DFT results

gaseous GaCl2(NSi2H6), name: dichloro(disilylamido)gallium by ωB97X-D3(BJ) => net Hirshfeld charge on the Ga atom 0.57 e, Hirshfeld partial charge on each chlorine atom -0.18 e, Hirshfeld charge on the disilylamido ligand -0.21 e